Crystal, Space group, System, Method, Remark, Result
K2Te (potassium telluride), Fm-3m, Cu in an interstitial position, r2SCAN+rVV10 with HSE06 band edges, -, number of unpaired electrons in the +1 charge state 0.00; number of unpaired electrons in the 0 charge state 1; number of unpaired electrons in the -1 charge state 0.00
Bi6ZnO7(PO4)2, C2, Bi interstitial, r2SCAN with HSE06 band edges, further charges may be stable, number of unpaired electrons in the +3 charge state 0.00; number of unpaired electrons in the +2 charge state 1; number of unpaired electrons in the +1 charge state 0.00
double perovskite Sr2MgWO6, I4/m, H in an interstitial position, r2SCAN with HSE06 band edges, further charges may be stable, number of unpaired electrons in the +1 charge state 0.00; number of unpaired electrons in the 0 charge state 1
La2Si2O7, P1, "substitutional F on the O site, site 1a at 0.64 0.04 0.01", r2SCAN with HSE06 band edges, further charges may be stable, number of unpaired electrons in the +1 charge state 0.00; number of unpaired electrons in the 0 charge state 1